We ran (RPA+rSE)@PBEsol//r2SCAN+rVV10 on the reaction HCl(g) → HCl(surface, split or whole) on H-terminated Si(111) (one H per top Si atom) with 1.7 HCl per nm² adsorbed (1.15 nm² cell) (remark: r2SCAN+rVV10 missed its lab check on metals; a rebuilt layer, which a real surface needn't reach) and found that its coverage-averaged reaction energy, 0 → this coverage is -0.55 eV.

When the reaction O(surface) + Br2(g) → 2 Br(surface) + 1/2 O2(g) on initially clean monoclinic WO3(001) with 5.5 × 10¹⁴ O atoms per cm² replaced, each by 2 Br atoms (1.08 nm² cell) is calculated with RPBE//r2SCAN+rVV10 (remark: not checked against measurements; a rebuilt layer, which a real surface needn't reach), the coverage-averaged reaction energy, 0 → this coverage is 1.78 eV.